First-principles data

Au1 Nb1 Rh1(110) (I4mm) (t_film = 11.9 Å) was studied in HSE06 hybrid DFT (remark: doubtful: it includes the strain energy of another functional's geometry), where its surface energy equals 1.6 J/m².